compound & case & functional & remark & result \\
\hline
glassy GeO$_2$ & one triplet O2 molecule, at one cell's bottleneck, in a ring of 11 Ge and 11 O atoms, centred 1.84 Å from the nearest atom of the undisturbed glass, closest contact O to O 2.43 Å, at the transition state & r²SCAN+rVV10 & a learned potential made the glass; the search can miss sites where the gas takes an electron or reacts; the barrier is only a lower bound for its path & Bader charge q$_{mol}$ of the molecule -0.06 e; spin moment on the molecule normalized to the free-molecule value 0.98; intramolecular bond length 1.231 Å; largest atomic displacement u$_{max}$ (glass atoms only) 0.98 Å; deformation energy of the glass 0.69 eV \\
glassy Hf$_2$Si$_2$O$_5$N$_2$ & one N2 molecule, at the TS, bottleneck of one cell, d(center–nearest atom) = 1.81 Å in the unperturbed host, guest–host d$_{min}$ = 2.11 Å for N···Hf & r²SCAN+rVV10 & a learned potential made the glass; bonds of the glass change; for the intact gas, which may also react with the glass & Bader charge q$_{mol}$ of the molecule -0.27 e; intramolecular bond length 1.116 Å; largest atomic displacement u$_{max}$ (glass atoms only) 1.40 Å; deformation energy of the glass 2.51 eV; residual network strain energy once the penetrant is removed 0.31 eV \\
methyl-terminated OSG (SiCOH) with Me/Si = 1.0 (Si$_{22}$C$_{22}$O$_{33}$H$_{66}$ cell) & one NO molecule, static, min.-energy site, 1 cell, d(center–nearest atom) = 2.16 Å in pristine glass, min. contact d(N···H) = 2.45 Å & r²SCAN+rVV10 & the glass is a bond-switching model; the search can miss sites where the gas takes an electron or reacts & Bader charge q$_{mol}$ of the molecule -0.02 e; spin moment on the molecule normalized to the free-molecule value 0.97; intramolecular bond length 1.165 Å; largest atomic displacement u$_{max}$ (glass atoms only) 0.62 Å; deformation energy of the glass 0.04 eV \\
Si$_{30}$B$_8$O$_{72}$ model of borosilicate glass with four B for every 15 Si & one HF molecule, static, min.-energy site, 1 cell, d(center–nearest atom) = 2.59 Å in pristine glass, min. contact d(H···O) = 1.69 Å & r²SCAN+rVV10 & the glass is a bond-switching model & Bader charge q$_{mol}$ of the molecule -0.03 e; intramolecular bond length 0.955 Å; largest atomic displacement u$_{max}$ (glass atoms only) 0.11 Å; deformation energy of the glass 0.07 eV \\
glassy Nb$_2$O$_5$ & one triplet O2 molecule, most stable site in a single supercell, center 1.17 Å from the nearest unperturbed host atom, shortest guest–host distance d(O–O) = 2.67 Å, static & r²SCAN+rVV10 & a learned potential made the glass; bonds of the glass change; the search can miss sites where the gas takes an electron or reacts; counted from a lower form of the glass & Bader charge q$_{mol}$ of the molecule -0.06 e; spin moment on the molecule normalized to the free-molecule value 0.97; intramolecular bond length 1.226 Å; largest atomic displacement u$_{max}$ (glass atoms only) 2.61 Å; deformation energy of the glass 0.06 eV \\
amorphous Si$_{44}$O$_{66}$ (SiOₓ, x = 1.5) & one N2 molecule, at one cell's bottleneck, in a ring of 10 Si and 9 O atoms, centred 2.48 Å from the nearest atom of the undisturbed glass, closest contact N to O 2.71 Å, at the transition state & r²SCAN+rVV10 & the glass is a bond-switching model & Bader charge q$_{mol}$ of the molecule -0.01 e; intramolecular bond length 1.111 Å; largest atomic displacement u$_{max}$ (glass atoms only) 0.20 Å; deformation energy of the glass 0.10 eV \\
glassy LaAlO$_3$ & one H2O molecule, static, min.-energy site, 1 cell, d(center–nearest atom) = 2.4 Å in pristine glass, min. contact d(H···O) = 1.48 Å & r²SCAN+rVV10 & a learned potential made the glass; for the intact gas, which may also react with the glass & Bader charge q$_{mol}$ of the molecule -0.09 e; longest molecular bond length 1.043 Å; largest atomic displacement u$_{max}$ (glass atoms only) 0.21 Å; deformation energy of the glass 0.39 eV \\
glassy As$_2$Se$_3$ & one NH3 molecule, at the TS, bottleneck of one cell, d(center–nearest atom) = 2.41 Å in the unperturbed host, guest–host d$_{min}$ = 2.35 Å for H···Se & r²SCAN+rVV10 & a learned potential made the glass; a lower path may be missing & Bader charge q$_{mol}$ of the molecule 0.04 e; longest molecular bond length 1.024 Å; largest atomic displacement u$_{max}$ (glass atoms only) 0.68 Å; deformation energy of the glass 0.61 eV \\
glassy GeSe$_2$ & one NH3 molecule, at the TS, bottleneck of one cell, d(center–nearest atom) = 2.56 Å in the unperturbed host, guest–host d$_{min}$ = 2.45 Å for H···Se & r²SCAN+rVV10 & a learned potential made the glass; a lower path may be missing & Bader charge q$_{mol}$ of the molecule 0.02 e; longest molecular bond length 1.025 Å; largest atomic displacement u$_{max}$ (glass atoms only) 0.57 Å; deformation energy of the glass 0.66 eV \\
amorphous TiSi2O6 & one CO2 molecule, at one cell's bottleneck, in a ring of 3 Ti, 5 Si and 8 O atoms, centred 2.22 Å from the nearest atom of the undisturbed glass, closest contact O to O 2.50 Å, at the transition state & r²SCAN+rVV10 & a learned potential made the glass; bonds of the glass change; for the intact gas, which may also react with the glass; counted from a lower form of the glass & Bader charge q$_{mol}$ of the molecule -0.04 e; longest molecular bond length 1.166 Å; largest atomic displacement u$_{max}$ (glass atoms only) 0.77 Å; deformation energy of the glass 0.58 eV \\
glassy MgSiO$_3$ & one H2O molecule, at one cell's bottleneck, in a ring of 1 Mg, 5 Si and 6 O atoms, centred 1.23 Å from the nearest atom of the undisturbed glass, closest contact H to O 1.51 Å, at the transition state & r²SCAN+rVV10 & a learned potential made the glass; bonds of the glass change; for the intact gas, which may also react with the glass; one of the path's saddles is unconfirmed, so the barrier may be too low; a lower path may be missing & Bader charge q$_{mol}$ of the molecule -0.05 e; longest molecular bond length 1.015 Å; largest atomic displacement u$_{max}$ (glass atoms only) 1.16 Å; deformation energy of the glass 2.15 eV \\
glassy SnO$_2$ & one N2 molecule, static, min.-energy site, 1 cell, d(center–nearest atom) = 2.13 Å in pristine glass, min. contact d(N···Sn) = 2.26 Å & r²SCAN+rVV10 & a learned potential made the glass; for the intact gas, which may also react with the glass & Bader charge q$_{mol}$ of the molecule -0.11 e; intramolecular bond length 1.110 Å; largest atomic displacement u$_{max}$ (glass atoms only) 0.38 Å; deformation energy of the glass 0.68 eV \\